HSE06+D3(BJ) gives Hf2TiTe6 (space group C2/m) (-1% biaxial strain in the (100) plane) a density of states within about 0.2 eV of the Fermi level of 0.149 states/eV per atom. r2SCAN predicts that Ba2LuWO6 (space group C2/m) (lattice parameters set to Ca2LuWO6 values) has a density of states within about 0.2 eV of the Fermi level of 0.244 states/eV per atom. PBEsol gives MnRu3 (space group Pmmn) ((001) in-plane biaxial strain of +2.4%) a density of states within about 0.2 eV of the Fermi level of 0.963 states/eV per atom, an energy relative to the unstrained cell of 28.89 meV/atom and a mean in-plane stress, positive in tension of 14.71 GPa. PBEsol gives SrCaN4 (space group C2) (at 2 GPa) a density of states within about 0.2 eV of the Fermi level of 0.415 states/eV per atom. r2SCAN gives CoPdSn6 (space group R-3) a density of states within about 0.2 eV of the Fermi level of 0.578 states/eV per atom. PBEsol predicts that Au4Bi3Sb (space group I4/mmm) has a density of states within about 0.2 eV of the Fermi level of 0.487 states/eV per atom. r2SCAN predicts that W3Ag2Ni (space group P4/mmm) (lattice parameters set to W3Ir2Ni values) has a density of states within about 0.2 eV of the Fermi level of 0.947 states/eV per atom, a shear modulus (Hill average) of 88.37 GPa, a Young's modulus (Hill average) of 241.0 GPa, an elastic constant C11 of 381.1 GPa, an elastic constant C12 of 218.1 GPa and an elastic constant C13 of 271.1 GPa. r2SCAN gives SnGe2Si2 (space group Imm2) (+4.5% uniaxial strain along [100], other dimensions held) a density of states within about 0.2 eV of the Fermi level of 0.029 states/eV per atom, an energy relative to the unstrained cell of 19.94 meV/atom and a uniaxial stress, positive in tension of 5.749 GPa. r2SCAN-L gives Ti4Mo (space group I4/m) a density of states within about 0.2 eV of the Fermi level of 1.586 states/eV per atom. PBEsol gives Fe4Pd3Ni (space group I4/mmm) (-0.8% biaxial strain in the (001) plane) a density of states within about 0.2 eV of the Fermi level of 0.637 states/eV per atom, a spin polarisation near the Fermi level of -49.13 %, a largest spin moment on one atom of 2.803 μB, an energy relative to the unstrained cell of 1.642 meV/atom and a mean in-plane stress, positive in tension of -2.362 GPa. PBEsol predicts that L1₂-ordered Pt3Ag (-1% uniaxial strain parallel to [110]) (remark: doubtful) has a density of states within about 0.2 eV of the Fermi level of 0.911 states/eV per atom. HSE06 gives beta-molybdenum digermanide (+1.6% uniaxial strain parallel to [110]) a density of states within about 0.2 eV of the Fermi level of 0.057 states/eV per atom. rVV10 predicts that WPd2Se6 (space group C2/m) has a density of states within about 0.2 eV of the Fermi level of 0.697 states/eV per atom. LDA gives indium(III) hydride (space group R-3c) (under 10 GPa pressure) a density of states within about 0.2 eV of the Fermi level of 0.060 states/eV per atom. optB86b-vdW gives RhCo6Pt (space group P-6m2) a density of states within about 0.2 eV of the Fermi level of 0.832 states/eV per atom, a spin polarisation near the Fermi level of -41.76 % and a largest spin moment on one atom of 1.722 μB. PBEsol predicts that Ti2IrPtNi2Ga2 (space group P-4m2) has a density of states within about 0.2 eV of the Fermi level of 0.856 states/eV per atom. optB88-vdW gives Co2BiSbO6 (space group R-3) (in the ferromagnetic phase) a density of states within about 0.2 eV of the Fermi level of 0.785 states/eV per atom, a spin polarisation near the Fermi level of -99.98 % and a largest spin moment on one atom of 2.495 μB. r2SCAN-L predicts that Ti3Co7 (space group C2/m) has a density of states within about 0.2 eV of the Fermi level of 0.997 states/eV per atom. r2SCAN gives NiCu3Ru5 (space group Imm2) a density of states within about 0.2 eV of the Fermi level of 0.933 states/eV per atom. HSE06 gives InPbSb (space group P63mc) ((0001) in-plane biaxial strain of -1.5%) a density of states within about 0.2 eV of the Fermi level of 0.284 states/eV per atom. LDA gives TiSe2 (space group R-3m) a density of states within about 0.2 eV of the Fermi level of 0.314 states/eV per atom. PBEsol gives V4N (space group Pm-3m) ((110) in-plane biaxial strain of -0.5%) a density of states within about 0.2 eV of the Fermi level of 1.227 states/eV per atom, an energy relative to the unstrained cell of 0.061 meV/atom and a mean in-plane stress, positive in tension of -0.133 GPa. PBEsol gives PrRhSi (space group P4/nmm) a density of states within about 0.2 eV of the Fermi level of 2.021 states/eV per atom, a spin polarisation near the Fermi level of 86.05 % and a largest spin moment on one atom of 1.984 μB. vdW-DF-C09 predicts that TlGaSTe (space group P3m1) ((0001) in-plane biaxial strain of +1%) has a density of states within about 0.2 eV of the Fermi level of 0.122 states/eV per atom, an energy relative to the unstrained cell of 0.820 meV/atom and a mean in-plane stress, positive in tension of 0.512 GPa. HSE06 gives RhPt5Al4 (space group P4/mmm) (remark: doubtful) a density of states within about 0.2 eV of the Fermi level of 0.484 states/eV per atom. r2SCAN-L predicts that MnCN2 (space group P63/mmc) (on the lattice of CoCN2) has a density of states within about 0.2 eV of the Fermi level of 0.381 states/eV per atom, a spin polarisation near the Fermi level of -28.50 % and a largest spin moment on one atom of 2.989 μB. AM05 predicts that AgCu2 (space group Cmcm) ([100]–[010] shear strain: +4.5%) has a density of states within about 0.2 eV of the Fermi level of 0.299 states/eV per atom. optB88-vdW predicts that Y3Ru2In (space group P4/mmm) (+2% uniaxial strain parallel to [100]) has a density of states within about 0.2 eV of the Fermi level of 0.545 states/eV per atom. v2-sregTM predicts that TiPt7 (space group I4/mmm) has a density of states within about 0.2 eV of the Fermi level of 0.916 states/eV per atom. PBEsol+SOC predicts that Fe2Ni7 (space group P-31m) has a density of states within about 0.2 eV of the Fermi level of 0.998 states/eV per atom, a largest spin moment on one atom of 2.577 μB and a largest orbital moment on one atom, in size of 0.061 μB. SCAN predicts that SrLaSn4 (space group P2/m) (remark: doubtful) has a density of states within about 0.2 eV of the Fermi level of 0.474 states/eV per atom. rev-vdW-DF2 gives La5OsSe4 (space group I4/m) a density of states within about 0.2 eV of the Fermi level of 0.793 states/eV per atom.